DFT results

compound & symmetry & system & theory & remark & result & measured \\
\hline
Y$_{2}$Ni$_{4}$CuAs$_{3}$ & P-4m2 & neutral Y self-interstitial, 30-atom simulation cell & DFT (r2SCAN) & - & near-Fermi-level density of states (DOS, window half-width ≈ 0.4 eV) 0.469 states/eV per atom & - \\
TiBi$_{2}$ & Fddd & (100) facet, t$_{film}$ = 8.6 Å & DFT (r2SCAN) & - & E$_{vac}$ − E$_{F}$ 4.23 eV & - \\
Ir3Pt & I4/mmm & neutral Ir vacancy (site 2 of 2), 32-atom cell & TM & - & near-Fermi-level density of states (DOS, window half-width ≈ 0.4 eV) 1.113 states/eV per atom & - \\
Sc$_{3}$ZnAl$_{2}$ & P4/mmm & (101) facet, t$_{film}$ = 12.5 Å & DFT (PBEsol) & - & γ$_{surf}$ 1.70 J/m2 & - \\
LaAgSeTe & R-3m & (11-20) facet, t$_{film}$ = 4.7 Å & DFT (PBEsol) & - & ionization energy 4.92 eV & - \\
Ca$_{2}$Ru$_{2}$O$_{7}$ & I4$_{1}$/amd & F substituting for O (next to 2 Ru), site fraction 1/28 & DFT (PBEsol) & - & near-Fermi-level density of states (DOS, window half-width ≈ 0.4 eV) 0.592 states/eV per atom & - \\
Ta$_{2}$WSe$_{2}$Te$_{4}$ & P3m1 & - & r2SCAN+rVV10 & - & lattice parameter a 3.540 Å; c 21.32 Å & - \\
Pt$_{3}$TaTeSe$_{7}$ & - & neutral Ta-on-Pt antisite (next to 6 Se) in a sheet, 36-atom simulation cell & DFT (r2SCAN) & - & thickness between the outermost atoms 3.659 Å; mean radial displacement of the defect's first coordination shell (positive outward) 0.114 Å; maximum host-atom displacement Δr$_{max}$ 0.803 Å & - \\
ScNiAl$_{4}$ & P2$_{1}$/m & (110) facet, t$_{film}$ = 7.6 Å & AM05 & - & near-Fermi-level density of states (DOS, window half-width ≈ 0.2 eV) 0.573 states/eV per atom & - \\
Zr$_{7}$In & Fm-3m & neutral Zr self-interstitial, 32-atom simulation cell & DFT (r2SCAN) & - & near-Fermi-level density of states (DOS, window half-width ≈ 0.4 eV) 1.185 states/eV per atom & - \\
ScOF & Pnma & S substituting for O, site fraction 1/16 & hybrid DFT (HSE06) & - & theoretical max. energy gap near E$_{F}$ 5.644 eV; theoretical electronic gap between occupied and empty levels 5.644 eV & - \\
ordered Mg$_{0.25}$Hg$_{0.75}$Te & R3m & (11-20) facet, t$_{film}$ = 4.6 Å & PBEsol+D3(BJ) & - & ionization energy 5.24 eV & - \\
Al2S3 & C2/m & neutral Al-on-S antisite (site 3 of 3), 60-atom cell, Al-rich & r2SCAN+rVV10 & - & formation energy 2.41 eV & - \\
Pd$_{3}$Au$_{2}$Al & C2/m & neutral missing Al atom, 36-atom simulation cell & hybrid DFT (HSE06) & - & near-Fermi-level density of states (DOS, window half-width ≈ 0.4 eV) 0.217 states/eV per atom & - \\
Y$_{4}$In$_{5}$Se$_{3}$ & C2/m & - & DFT (r2SCAN) & - & formation enthalpy -1.04 eV atom⁻¹ & - \\
CdHg$_{2}$Zn$_{2}$Te$_{5}$ & I-4m2 & (100) facet, t$_{film}$ = 8.9 Å & hybrid DFT (HSE06) & - & CBM depth below vacuum 3.81 eV & - \\
UMoC2 & Pnma & (001) surface, 11.0 Å film & r2SCAN+SOC & - & E$_{vac}$ − E$_{F}$ 4.81 eV & - \\
Lu5Sc3C6 & P1 & - & PET-OMat-S (machine-learned potential) & - & formation enthalpy -0.44 eV atom⁻¹ & - \\
Ca$_{2}$Co$_{4}$Ga$_{5}$Ge & Cm & middle impurity pair & DFT (LDA) & - & near-Fermi-level density of states (DOS, window half-width ≈ 0.4 eV) 0.647 states/eV per atom & - \\
chalcopyrite CdGeP$_{2}$ & I-42d & Zn substituting for Ge, site fraction 1/8 & OFR2 & - & theoretical max. energy gap near E$_{F}$ 0.938 eV; theoretical electronic gap between occupied and empty levels 0.000 eV & undoped CdGeP2 (chalcopyrite, I-42d): band gap = 1.72 eV (298 K, direct) \\
VTl$_{2}$F$_{4}$ & I4/mmm & - & PET-OMat-S (machine-learned potential) & doubtful: a reported test of magnetic order or of stability may not show what is said of it & volume per atom 18.2 Å3/atom & - \\
CdZnSe2 & Pmn21 & (100) surface, 8.2 Å film & DFT (r2SCAN) & - & CBM depth below vacuum 3.88 eV & - \\
Ti$_{2}$Co$_{2}$NiSi$_{4}$ & P-3m1 & (11-20) facet, t$_{film}$ = 5.7 Å & HISS & - & theoretical E$_{g}$ 0.00 eV & - \\
In7GaSe7S & Pm & neutral In vacancy (site 2 of 7), 32-atom cell, from the pure elements & DFT (LDA) & - & formation energy 2.50 eV & - \\